DFT (r2SCAN) predicts that an In atom (with a share of the trapped electrons; neighbours O at 2.10, 2.14, 2.27, 2.28 and 2.35 Å; nearest metal Ga at 3.02 Å; 2.06 Å from the defect) at an O vacancy (charge 0; the missing O was bonded to 2 In and 1 Ga; nearest metals In at 1.7 Å, In at 2.1 Å, Ga at 2.4 Å, Ga at 3.1 Å and Ga at 3.4 Å) in amorphous InGaZnO₄ cooled from the melt at 270 K/ps (remark: a learned potential made the glass; the structure isn't a minimum in HSE06) has a gain of s electrons in the atom's sphere (relative to the same atom without the defect) of 0.05.